First-principles data

With ωB97X-D3(BJ), we obtain for gaseous InMe2Ph⁺ (doublet, cation of: dimethyl(phenyl)indium) a zero-point energy of 4.406 eV.
Calculations on gaseous ZrCl2(NMe2)2⁺ (doublet, cation of: dichlorobis(dimethylamido)zirconium) with ωB97X-D3(BJ) yield a zero-point energy of 4.501 eV.
With ωB97X-D3(BJ), we obtain for gaseous AgO⁻ (triplet, anion of: silver monoxide) a zero-point energy of 0.023 eV and a harmonic wavenumber of 364 cm-1.
With ωB97X-D3(BJ), we obtain for gaseous GaMe2(OH2) (name: aquadimethylgallium) a zero-point energy of 2.584 eV.
Calculations on gaseous GaF3(thf)⁺ (doublet, in loosely held pieces, cation of: trifluoro(tetrahydrofuran)gallium) with ωB97X-D3(BJ) yield a zero-point energy of 3.315 eV.
Calculations on gaseous TiI⁻ (triplet, anion of: titanium monoiodide) with ωB97X-D3(BJ) yield a zero-point energy of 0.011 eV and a harmonic wavenumber of 185 cm-1.
With ωB97X-D3(BJ), we obtain for gaseous ZnHI⁻ (doublet, anion of: hydridoiodozinc) a zero-point energy of 0.131 eV.
Calculations on gaseous Bi(vinyl) (name: vinylbismuth) with ωB97X-D3(BJ) yield a zero-point energy of 1.119 eV, a lowest harmonic wavenumber of 232 cm-1 and a highest harmonic wavenumber of 3210 cm-1.
With ωB97X-D3(BJ), we obtain for gaseous V(O)H⁺ (doublet, cation of: hydridooxovanadium) a zero-point energy of 0.239 eV.
With ωB97X-D3(BJ), we obtain for gaseous SiCl2(OH)2⁺ (doublet, cation of: dichlorodihydroxysilane) a zero-point energy of 0.866 eV, a lowest harmonic wavenumber of 121 cm-1 and a highest harmonic wavenumber of 3891 cm-1.
Calculations on gaseous Si(O)HMe⁻ (doublet, anion of: hydrido(methyl)oxosilicon) with ωB97X-D3(BJ) yield a zero-point energy of 1.260 eV, a lowest harmonic wavenumber of 174 cm-1 and a highest harmonic wavenumber of 3113 cm-1.
With ωB97X-D3(BJ), we obtain for gaseous thd⁻ (singlet, anion of: the neutral radical of the 2,2,6,6-tetramethyl-3,5-heptanedionato ligand) a zero-point energy of 7.637 eV.
Calculations on gaseous GeCpMe3⁺ (doublet, cation of: (cyclopentadienyl)trimethylgermane) with ωB97X-D3(BJ) yield a zero-point energy of 5.282 eV.
With ωB97X-D3(BJ), we obtain for gaseous SiH2(vinyl)⁺ (singlet, cation of: dihydrido(vinyl)silicon) a zero-point energy of 1.611 eV, a lowest harmonic wavenumber of 224 cm-1 and a highest harmonic wavenumber of 3250 cm-1.
With ωB97X-D3(BJ), we obtain for gaseous HNCO⁺ (doublet, cation of: isocyanic acid) a zero-point energy of 0.531 eV.
Calculations on gaseous GeHBr3⁻ (doublet, anion of: tribromogermane) with ωB97X-D3(BJ) yield a zero-point energy of 0.264 eV, a lowest harmonic wavenumber of 30 cm-1 and a highest harmonic wavenumber of 2054 cm-1.
Calculations on gaseous MoO2Cl(OtBu) (name: (tert-butoxo)chlorodioxomolybdenum) with ωB97X-D3(BJ) yield a zero-point energy of 3.676 eV.
With ωB97X-D3(BJ), we obtain for gaseous SiH2(SMe2)⁻ (doublet, in loosely held pieces, anion of: (dimethyl sulfide)dihydridosilicon) a zero-point energy of 2.412 eV.
Calculations on gaseous InPhCl2⁺ (doublet, cation of: dichloro(phenyl)indium) with ωB97X-D3(BJ) yield a zero-point energy of 2.446 eV.
With ωB97X-D3(BJ), we obtain for gaseous MoMe(CO)2⁻ (triplet, anion of: dicarbonyl(methyl)molybdenum) (remark: a ground state's spin is unsure) a zero-point energy of 1.333 eV.
Calculations on gaseous SF2Cl⁻ (singlet, anion of: chlorodifluorosulfur) with ωB97X-D3(BJ) yield a zero-point energy of 0.144 eV.
With ωB97X-D3(BJ), we obtain for gaseous SF6⁺ (doublet, in loosely held pieces, cation of: sulfur hexafluoride) a zero-point energy of 0.510 eV and a highest harmonic wavenumber of 1093 cm-1.
Calculations on gaseous MoO2FCl (name: chlorofluorodioxomolybdenum) with ωB97X-D3(BJ) yield a zero-point energy of 0.287 eV, a lowest harmonic wavenumber of 154 cm-1 and a highest harmonic wavenumber of 1116 cm-1.
Calculations on gaseous Nb(OEt)5⁺ (doublet, cation of: pentaethoxoniobium) with ωB97X-D3(BJ) yield a zero-point energy of 9.565 eV.
With ωB97X-D3(BJ), we obtain for gaseous GaBr3(py)⁺ (doublet, cation of: tribromo(pyridine)gallium) a zero-point energy of 2.592 eV.
Calculations on gaseous NiCp⁺ (triplet, cation of: (cyclopentadienyl)nickel) with ωB97X-D3(BJ) yield a zero-point energy of 2.320 eV.
Calculations on gaseous AlH3(PH3) (name: trihydrido(phosphine)aluminium) with ωB97X-D3(BJ) yield a zero-point energy of 1.284 eV, a lowest harmonic wavenumber of 138 cm-1 and a highest harmonic wavenumber of 2527 cm-1.
With ωB97X-D3(BJ), we obtain for gaseous HfCl3(NEtMe) (name: trichloro(ethylmethylamido)hafnium) a zero-point energy of 3.117 eV.
With ωB97X-D3(BJ), we obtain for gaseous Zr(OH)2 (name: dihydroxozirconium) (remark: a ground state's spin is unsure) a zero-point energy of 0.683 eV, a lowest harmonic wavenumber of 81 cm-1 and a highest harmonic wavenumber of 4007 cm-1.
Calculations on gaseous TiCl(OH)3⁻ (doublet, anion of: chlorotrihydroxotitanium) with ωB97X-D3(BJ) yield a zero-point energy of 1.074 eV, a lowest harmonic wavenumber of 90 cm-1 and a highest harmonic wavenumber of 3921 cm-1.
With ωB97X-D3(BJ), we obtain for gaseous HfMe2⁺ (doublet, cation of: dimethylhafnium) a zero-point energy of 1.835 eV.
With ωB97X-D3(BJ), we obtain for gaseous WH2F4⁻ (doublet, anion of: tetrafluorodihydridotungsten) a zero-point energy of 0.630 eV, a lowest harmonic wavenumber of 155 cm-1 and a highest harmonic wavenumber of 2044 cm-1.